Calculated properties

compound; symmetry; system; theory; remark; surface energy [J/m2]
Lu3BC3; No. 63; (201) slab; r²SCAN; -; 1.6
Hf3ZrN; No. 8; (100) slab; r²SCAN; -; 2.1
Bi4As3Se; No. 6; (20-1) slab; r2SCAN+rVV10; -; 0.4
Er3Cu3Sb4; No. 220; (111) slab; r2SCAN+rVV10; may be polar; 1.4
Dy4Cu3Ga; No. 166; (11-20) slab; r²SCAN; -; 1.2
Te2O5; P21; (100) surface; r2SCAN+rVV10; -; 0.9
Sc2TaB6; No. 191; (30-32) slab; r2SCAN+rVV10; -; 3.4
Y2Mo3O12; No. 32; (001) slab; r²SCAN; -; 0.6
La3AlO; Pm-3m; (221) surface; r2SCAN+rVV10; -; 1.2
Cu5Si2; No. 63; (131) slab; r²SCAN; -; 1.1
PtGe2; Pnnm; (001) surface; GGA-PBEsol; -; 1.2
Mg3Ag4Ga; No. 166; (01-18) slab; r²SCAN; -; 0.9